1. a-Zr0.52Y0.48O1.76: r2SCAN+rVV10 (remark: a learned potential made the glass) specific heat capacity in the harmonic approximation at 500 K 0.528 J/(g K), specific heat capacity in the harmonic approximation at 600 K 0.543 J/(g K)
2. amorphous silicon-hydrogen (73 at.% Si and 27 at.% H, mass density 2.068 g cm⁻³): r2SCAN+rVV10 (remark: a learned potential made the glass) specific heat capacity in the harmonic approximation at 100 K 0.318 J/(g K), specific heat capacity in the harmonic approximation at 150 K 0.493 J/(g K), specific heat capacity in the harmonic approximation at 200 K 0.637 J/(g K), specific heat capacity in the harmonic approximation at 250 K 0.744 J/(g K), specific heat capacity in the harmonic approximation at 300 K 0.822 J/(g K), specific heat capacity in the harmonic approximation at 400 K 0.922 J/(g K)
3. a-InWOx (In:W = 90:10): r2SCAN+rVV10 (remark: a learned potential made the glass) specific heat capacity in the harmonic approximation at 100 K 0.162 J/(g K), specific heat capacity in the harmonic approximation at 150 K 0.232 J/(g K), specific heat capacity in the harmonic approximation at 200 K 0.285 J/(g K), specific heat capacity in the harmonic approximation at 250 K 0.323 J/(g K), specific heat capacity in the harmonic approximation at 300 K 0.351 J/(g K), specific heat capacity in the harmonic approximation at 400 K 0.385 J/(g K)
4. a-Te0.71Ge0.17In0.12: r2SCAN+rVV10 (remark: a learned potential made the glass) specific heat capacity in the harmonic approximation at 100 K 0.174 J/(g K), specific heat capacity in the harmonic approximation at 150 K 0.194 J/(g K), specific heat capacity in the harmonic approximation at 200 K 0.202 J/(g K), specific heat capacity in the harmonic approximation at 250 K 0.206 J/(g K), specific heat capacity in the harmonic approximation at 300 K 0.208 J/(g K), specific heat capacity in the harmonic approximation at 400 K 0.211 J/(g K)
5. Fe0.56Co0.24B0.2 amorphous alloy: r2SCAN meta-GGA (remark: a learned potential made the glass) specific heat capacity in the harmonic approximation at 100 K 0.231 J/(g K), specific heat capacity in the harmonic approximation at 150 K 0.331 J/(g K), specific heat capacity in the harmonic approximation at 200 K 0.390 J/(g K), specific heat capacity in the harmonic approximation at 250 K 0.427 J/(g K), specific heat capacity in the harmonic approximation at 300 K 0.452 J/(g K), specific heat capacity in the harmonic approximation at 400 K 0.480 J/(g K)
6. non-crystalline In–Ge–O (37.6 at.% In, 2 at.% Ge and 60.4 at.% O): r2SCAN+rVV10 (remark: a learned potential made the glass) specific heat capacity in the harmonic approximation at 500 K 0.419 J/(g K), specific heat capacity in the harmonic approximation at 600 K 0.430 J/(g K)
7. amorphous silicon aluminum oxynitride (Al/(Si+Al) = 0.4, N/(N+O) = 0.32): r2SCAN+rVV10 (remark: a learned potential made the glass) specific heat capacity in the harmonic approximation at 100 K 0.219 J/(g K), specific heat capacity in the harmonic approximation at 150 K 0.379 J/(g K), specific heat capacity in the harmonic approximation at 200 K 0.520 J/(g K), specific heat capacity in the harmonic approximation at 250 K 0.640 J/(g K), specific heat capacity in the harmonic approximation at 300 K 0.739 J/(g K), specific heat capacity in the harmonic approximation at 400 K 0.886 J/(g K)
8. a-C0.61B0.39 (mass density 3.122 g cm⁻³): r2SCAN+rVV10 (remark: a learned potential made the glass; the glass is under strong stress) specific heat capacity in the harmonic approximation at 500 K 1.37 J/(g K), specific heat capacity in the harmonic approximation at 600 K 1.55 J/(g K)
9. a-Al0.55Hf0.18La0.16Ti0.11O1.65: r2SCAN+rVV10 (remark: a learned potential made the glass) specific heat capacity in the harmonic approximation at 100 K 0.168 J/(g K), specific heat capacity in the harmonic approximation at 150 K 0.266 J/(g K), specific heat capacity in the harmonic approximation at 200 K 0.348 J/(g K), specific heat capacity in the harmonic approximation at 250 K 0.412 J/(g K), specific heat capacity in the harmonic approximation at 300 K 0.461 J/(g K), specific heat capacity in the harmonic approximation at 400 K 0.527 J/(g K)
10. Co0.25Cu0.188Nb0.188Ti0.188Zr0.188 amorphous alloy: r2SCAN meta-GGA (remark: a learned potential made the glass) specific heat capacity in the harmonic approximation at 100 K 0.230 J/(g K), specific heat capacity in the harmonic approximation at 150 K 0.288 J/(g K), specific heat capacity in the harmonic approximation at 200 K 0.314 J/(g K), specific heat capacity in the harmonic approximation at 250 K 0.328 J/(g K), specific heat capacity in the harmonic approximation at 300 K 0.336 J/(g K), specific heat capacity in the harmonic approximation at 400 K 0.344 J/(g K)
11. a-Sb-S-Se (25 at.% S and 25 at.% Se, balance Sb): r2SCAN+rVV10 (remark: a learned potential made the glass) specific heat capacity in the harmonic approximation at 500 K 0.276 J/(g K), specific heat capacity in the harmonic approximation at 600 K 0.278 J/(g K)
12. a-Zn0.61Sn0.39Ox: r2SCAN+rVV10 (remark: a learned potential made the glass) specific heat capacity in the harmonic approximation at 500 K 0.498 J/(g K), specific heat capacity in the harmonic approximation at 600 K 0.513 J/(g K)
13. a-Te0.87Ge0.13: r2SCAN+rVV10 (remark: a learned potential made the glass) specific heat capacity in the harmonic approximation at 100 K 0.172 J/(g K), specific heat capacity in the harmonic approximation at 150 K 0.189 J/(g K), specific heat capacity in the harmonic approximation at 200 K 0.196 J/(g K), specific heat capacity in the harmonic approximation at 250 K 0.200 J/(g K), specific heat capacity in the harmonic approximation at 300 K 0.202 J/(g K), specific heat capacity in the harmonic approximation at 400 K 0.204 J/(g K)
14. amorphous Hf49Si26La25 oxide: r2SCAN+rVV10 (remark: a learned potential made the glass) specific heat capacity in the harmonic approximation at 100 K 0.143 J/(g K), specific heat capacity in the harmonic approximation at 150 K 0.209 J/(g K), specific heat capacity in the harmonic approximation at 200 K 0.260 J/(g K), specific heat capacity in the harmonic approximation at 250 K 0.299 J/(g K), specific heat capacity in the harmonic approximation at 300 K 0.328 J/(g K), specific heat capacity in the harmonic approximation at 400 K 0.368 J/(g K)
15. a-Te0.77In0.12Ge0.11: r2SCAN+rVV10 (remark: a learned potential made the glass) specific heat capacity in the harmonic approximation at 500 K 0.206 J/(g K), specific heat capacity in the harmonic approximation at 600 K 0.207 J/(g K)
16. Ni-W amorphous alloy (50 at.% W, balance Ni): r2SCAN meta-GGA (remark: a learned potential made the glass) specific heat capacity in the harmonic approximation at 500 K 0.201 J/(g K), specific heat capacity in the harmonic approximation at 600 K 0.202 J/(g K)
17. a-Si0.94B0.06O1.97: r2SCAN+rVV10 (remark: a learned potential made the glass) specific heat capacity in the harmonic approximation at 500 K 0.978 J/(g K), specific heat capacity in the harmonic approximation at 600 K 1.05 J/(g K)
18. a-Ta0.52Ga0.26Bi0.22O2.02: r2SCAN+rVV10 (remark: a learned potential made the glass) specific heat capacity in the harmonic approximation at 100 K 0.139 J/(g K), specific heat capacity in the harmonic approximation at 150 K 0.197 J/(g K), specific heat capacity in the harmonic approximation at 200 K 0.241 J/(g K), specific heat capacity in the harmonic approximation at 250 K 0.274 J/(g K), specific heat capacity in the harmonic approximation at 300 K 0.299 J/(g K), specific heat capacity in the harmonic approximation at 400 K 0.332 J/(g K)
19. a-S0.61Ge0.39: r2SCAN+rVV10 (remark: a learned potential made the glass) specific heat capacity in the harmonic approximation at 100 K 0.274 J/(g K), specific heat capacity in the harmonic approximation at 150 K 0.360 J/(g K), specific heat capacity in the harmonic approximation at 200 K 0.413 J/(g K), specific heat capacity in the harmonic approximation at 250 K 0.445 J/(g K), specific heat capacity in the harmonic approximation at 300 K 0.465 J/(g K), specific heat capacity in the harmonic approximation at 400 K 0.488 J/(g K)
20. a-Hf0.76Mg0.19La0.05O1.79: r2SCAN+rVV10 (remark: a learned potential made the glass) specific heat capacity in the harmonic approximation at 500 K 0.354 J/(g K), specific heat capacity in the harmonic approximation at 600 K 0.365 J/(g K)
21. amorphous silicon-hydrogen (76 at.% Si and 24 at.% H, mass density 2.041 g cm⁻³): r2SCAN+rVV10 (remark: a learned potential made the glass) specific heat capacity in the harmonic approximation at 100 K 0.312 J/(g K), specific heat capacity in the harmonic approximation at 150 K 0.488 J/(g K), specific heat capacity in the harmonic approximation at 200 K 0.629 J/(g K), specific heat capacity in the harmonic approximation at 250 K 0.733 J/(g K), specific heat capacity in the harmonic approximation at 300 K 0.808 J/(g K), specific heat capacity in the harmonic approximation at 400 K 0.903 J/(g K)
22. amorphous zirconium barium oxynitride (Ba/(Zr+Ba) = 0.25, N/(N+O) = 0.13): r2SCAN+rVV10 (remark: a learned potential made the glass) specific heat capacity in the harmonic approximation at 500 K 0.465 J/(g K), specific heat capacity in the harmonic approximation at 600 K 0.479 J/(g K)
23. amorphous Si70Al30 oxynitride with 15% N: r2SCAN+rVV10 (remark: a learned potential made the glass) specific heat capacity in the harmonic approximation at 100 K 0.237 J/(g K), specific heat capacity in the harmonic approximation at 150 K 0.395 J/(g K), specific heat capacity in the harmonic approximation at 200 K 0.531 J/(g K), specific heat capacity in the harmonic approximation at 250 K 0.646 J/(g K), specific heat capacity in the harmonic approximation at 300 K 0.742 J/(g K), specific heat capacity in the harmonic approximation at 400 K 0.885 J/(g K)
24. W0.51Y0.2Zr0.17Al0.12 amorphous alloy: r2SCAN meta-GGA (remark: a learned potential made the glass) specific heat capacity in the harmonic approximation at 500 K 0.188 J/(g K), specific heat capacity in the harmonic approximation at 600 K 0.189 J/(g K)